The neutral strontium vacancy (next to 4 Sn and 12 Zn) in Sr2Zn5Sn3 intermetallic (P4mm, No. 99) (supercell size: 30 atoms) was studied in r²SCAN+D3(BJ), where its electronic DOS in a window of about ±0.4 eV centered on the Fermi energy equals 0.283 states/eV per atom.

Within OFR2, CuTeSe (P213) is found to have an electronic DOS in a window of about ±0.4 eV centered on the Fermi energy of 0.634 states/eV per atom.

Within HSE06, a neutral silicon antisite on the magnesium site in Mg3RhAl3Si2 (magnesium rhodium aluminum silicide) (P31m, No. 157) (supercell size: 54 atoms) is found to have an electronic DOS in a window of about ±0.4 eV centered on the Fermi energy of 0.288 states/eV per atom.

Within GGA-PBEsol, a calcium-for-strontium substitution in Sr4SbAs (P4/mmm, No. 123) (substituted fraction x = 1/16) is found to have an electronic DOS in a window of about ±0.4 eV centered on the Fermi energy of 0.537 states/eV per atom.

Cu substituting for Cr in WCrMn4 (F-43m) (1 in 4) was studied in GGA-PBEsol, where its electronic DOS in a window of about ±0.4 eV centered on the Fermi energy equals 1.269 states/eV per atom, its spin polarization around the Fermi energy equals -2.04 %, its total magnetic moment per cell equals 1.018 μ_B and its highest spin magnetic moment among all atomic sites equals 0.540 μ_B.

Within r²SCAN+SOC, LaAu4ZnAl2 (R-3m) is found to have an electronic DOS in a window of about ±0.4 eV centered on the Fermi energy of 0.383 states/eV per atom.

Within GGA-PBEsol, Fe substituting for Ni in PdNi2Ge4 (R-3m) (1 in 8) is found to have an electronic DOS in a window of about ±0.4 eV centered on the Fermi energy of 0.391 states/eV per atom.

A neutral Rh-on-W antisite (site 1 of 2) in WIrRh2 (Amm2) (32-atom cell) was studied in GGA-PBEsol, where its electronic DOS in a window of about ±0.4 eV centered on the Fermi energy equals 0.813 states/eV per atom.

Within LDA, an arsenic-for-indium substitution in indium(II) telluride-II (12.5% As-doped) is found to have an electronic DOS in a window of about ±0.4 eV centered on the Fermi energy of 0.441 states/eV per atom.

Within r²SCAN, Sr2Mg4SnGe3 (strontium magnesium tin germanide) (P-4m2, No. 115) is found to have an electronic DOS in a window of about ±0.4 eV centered on the Fermi energy of 0.204 states/eV per atom.

The neutral nickel vacancy in NiCo2Te4 (nickel cobalt telluride) (I4_1/amd, No. 141) (supercell size: 28 atoms) was studied in r²SCAN, where its electronic DOS in a window of about ±0.4 eV centered on the Fermi energy equals 0.440 states/eV per atom.

Au8Ag3Al2 (Cmmm) was studied in GGA-PBEsol, where its electronic DOS in a window of about ±0.4 eV centered on the Fermi energy equals 0.297 states/eV per atom.

A neutral Fe vacancy in YNb2Fe2 (I4/mmm) (25-atom cell) was studied in r²SCAN (remark: doubtful), where its electronic DOS in a window of about ±0.4 eV centered on the Fermi energy equals 0.808 states/eV per atom, its spin polarization around the Fermi energy equals -6.22 %, its total magnetic moment per cell equals 1.512 μ_B and its highest spin magnetic moment among all atomic sites equals 3.138 μ_B.

A zinc-for-indium substitution in FePd6In intermetallic (P4/mmm, No. 123) (substituted fraction x = 1/4) was studied in GGA-PBEsol, where its electronic DOS in a window of about ±0.4 eV centered on the Fermi energy equals 0.810 states/eV per atom, its spin polarization around the Fermi energy equals -13.90 %, its total magnetic moment per cell equals 16.79 μ_B and its highest spin magnetic moment among all atomic sites equals 3.283 μ_B.

Within HISS, Hf8C3N3S2 (P-3m1, No. 164) is found to have an electronic DOS in a window of about ±0.4 eV centered on the Fermi energy of 0.240 states/eV per atom.

Within HSE03, a neutral Ni-on-Ge antisite in CaNiRuGe2 (I-4m2) (25-atom cell) is found to have an electronic DOS in a window of about ±0.4 eV centered on the Fermi energy of 0.409 states/eV per atom.

Within r²SCAN, Nb3AgHg intermetallic (Fmm2, No. 42) is found to have an electronic DOS in a window of about ±0.4 eV centered on the Fermi energy of 0.565 states/eV per atom, a polycrystalline shear modulus in the Voigt-Reuss-Hill approximation of 53.54 GPa, a Hill-averaged Young's modulus of 142.9 GPa, an alloy formation enthalpy from the I4/mmm parent compounds Nb3Ag2 and Nb3Hg2 of -24.45 meV atom⁻¹, a Poisson's ratio (Voigt–Reuss–Hill average) of 0.335 and a longitudinal wave speed cL in a polycrystal of 4.497 km/s.

Within r²SCAN+D3(BJ)+SOC, the neutral aluminum vacancy in Hf2Ga2Al intermetallic (P4/mbm, No. 127) (supercell size: 40 atoms) is found to have an electronic DOS in a window of about ±0.4 eV centered on the Fermi energy of 0.398 states/eV per atom.

Within r²SCAN, a lead-for-gallium substitution in Heusler MnRu2Ga (Fm-3m, No. 225) (substituted fraction x = 1/8) (remark: not the ground state) is found to have an electronic DOS in a window of about ±0.4 eV centered on the Fermi energy of 0.534 states/eV per atom, a spin polarization around the Fermi energy of 64.67 %, a total magnetic moment per cell of 18.77 μ_B and a highest spin magnetic moment among all atomic sites of 3.237 μ_B.

Within r²SCAN+rVV10, an aluminum-for-tin substitution (14-fold site) in Nb4Sn3 intermetallic (I4/mmm, No. 139) (substituted fraction x = 1/15) is found to have an electronic DOS in a window of about ±0.4 eV centered on the Fermi energy of 0.530 states/eV per atom.

Within HSE06, As substituting for Si (site 2 of 3) in La2TiIr3Si4 (C222) (1 in 12) is found to have an electronic DOS in a window of about ±0.4 eV centered on the Fermi energy of 0.487 states/eV per atom.

Within r²SCAN, a manganese-for-rhodium substitution in IrRh2Pt intermetallic (P4/mmm, No. 123) (substituted fraction x = 1/16) is found to have an electronic DOS in a window of about ±0.4 eV centered on the Fermi energy of 1.118 states/eV per atom, a spin polarization around the Fermi energy of 0.14 % and a highest spin magnetic moment among all atomic sites of 3.827 μ_B.

FeCo6Ga3 intermetallic (P2_1/m, No. 11) was studied in GGA-PBEsol, where its electronic DOS in a window of about ±0.4 eV centered on the Fermi energy equals 0.851 states/eV per atom, its spin polarization around the Fermi energy equals -41.56 %, its polycrystalline shear modulus in the Voigt-Reuss-Hill approximation equals 76.76 GPa, its Hill-averaged Young's modulus equals 204.4 GPa, its highest spin magnetic moment among all atomic sites equals 2.762 μ_B and its Poisson's ratio (Voigt–Reuss–Hill average) equals 0.332.

Within HSE06, AuInSn (P63mc) is found to have an electronic DOS in a window of about ±0.4 eV centered on the Fermi energy of 0.347 states/eV per atom.

Within GAM, the neutral zirconium vacancy in ZrInSn intermetallic (Cmcm, No. 63) (supercell size: 36 atoms) is found to have an electronic DOS in a window of about ±0.4 eV centered on the Fermi energy of 0.486 states/eV per atom.

Within GGA-PBEsol, a neutral palladium antisite on the zinc site in BaPdZnAl intermetallic (R3m, No. 160) (supercell size: 32 atoms) is found to have an electronic DOS in a window of about ±0.4 eV centered on the Fermi energy of 0.674 states/eV per atom.

Within vdW-DF-cx, Ag substituting for Ir (site 2 of 3) in Ir5Rh4Co (P4/mmm) (20% Ag) is found to have an electronic DOS in a window of about ±0.4 eV centered on the Fermi energy of 1.208 states/eV per atom, a spin polarization around the Fermi energy of -5.72 %, a total magnetic moment per cell of 1.624 μ_B and a highest spin magnetic moment among all atomic sites of 1.474 μ_B.

The neutral titanium vacancy (site 2 of 3) in MnTi3C2As2 (P3m1, No. 156) (supercell size: 32 atoms) was studied in HSE06, where its electronic DOS in a window of about ±0.4 eV centered on the Fermi energy equals 0.318 states/eV per atom, its spin polarization around the Fermi energy equals -22.75 %, its total magnetic moment per cell equals 11.2 μ_B and its highest spin magnetic moment among all atomic sites equals 3.139 μ_B.

A nickel-for-copper substitution (next to 1 Co, 1 Cu and 6 Sn) in CoAu2Cu3Sn6 intermetallic (P3m1, No. 156) (substituted fraction x = 1/9) was studied in r²SCAN+rVV10, where its electronic DOS in a window of about ±0.4 eV centered on the Fermi energy equals 0.415 states/eV per atom.

Within rev-vdW-DF2, SrGaSi (strontium gallium silicide) (I4_1md, No. 109) is found to have an electronic DOS in a window of about ±0.4 eV centered on the Fermi energy of 0.435 states/eV per atom.

The neutral zinc vacancy in Sr2RhZn intermetallic (R3m, No. 160) (supercell size: 28 atoms) was studied in MS-B86bl, where its electronic DOS in a window of about ±0.4 eV centered on the Fermi energy equals 0.583 states/eV per atom.

Within GGA-PBEsol, Ni3Zn2B (nickel zinc boride) (C2/m, No. 12) is found to have an electronic DOS in a window of about ±0.4 eV centered on the Fermi energy of 0.405 states/eV per atom.